Simulation summary

intermetallic HfZrCoCu (Amm2) was studied in r2SCAN meta-GGA, where its mean Bader basin volume (Hf) equals 15.2 Å³, its mean Bader basin volume (Zr) equals 14.8 Å³, its mean Bader basin volume (Co) equals 18.7 Å³ and its mean Bader basin volume (Cu) equals 18.0 Å³.

Within r²SCAN+rVV10, NaLi2TaSe4 (sodium lithium tantalum selenide) (P-42m) is found to have a mean Bader basin volume (Na) of 11.3 Å³, a mean Bader basin volume (Li) of 3.9 Å³, a mean Bader basin volume (Ta) of 16.3 Å³ and a mean Bader basin volume (Se) of 47.5 Å³.

Ba2TaMoO6 (barium tantalum molybdenum oxide) (Fm-3m) was studied in r²SCAN+U, where its mean Bader basin volume (Ba) equals 21.5 Å³, its mean Bader basin volume (Ta) equals 8.9 Å³, its mean Bader basin volume (Mo) equals 11.8 Å³ and its mean Bader basin volume (O) equals 12.6 Å³.

HfCoAs (hafnium cobalt arsenide) (Pnma) was studied in r2SCAN meta-GGA, where its mean Bader basin volume (Hf) equals 13.3 Å³, its mean Bader basin volume (Co) equals 12.5 Å³ and its mean Bader basin volume (As) equals 18.1 Å³.

Within r2SCAN meta-GGA, Sr2PtAlO6 (R-3m) is found to have a mean Bader basin volume (Sr) of 16.2 Å³, a mean Bader basin volume (Pt) of 11.3 Å³, a mean Bader basin volume (Al) of 3.1 Å³ and a mean Bader basin volume (O) of 12.6 Å³.

intermetallic HfRhIn (P-62m) was studied in r2SCAN meta-GGA, where its mean Bader basin volume (Hf) equals 14.5 Å³, its mean Bader basin volume (Rh) equals 21.7 Å³ and its mean Bader basin volume (In) equals 19.0 Å³.

intermetallic ScZrSn2 (P2/c) was studied in r2SCAN meta-GGA, where its mean Bader basin volume (Sc) equals 12.8 Å³, its mean Bader basin volume (Zr) equals 17.8 Å³ and its mean Bader basin volume (Sn) equals 31.5 Å³.

K5HBr4 (I4/mmm) was studied in r²SCAN+rVV10, where its mean Bader basin volume (K) equals 22.9 Å³, its mean Bader basin volume (H) equals 30.9 Å³ and its mean Bader basin volume (Br) equals 47.0 Å³.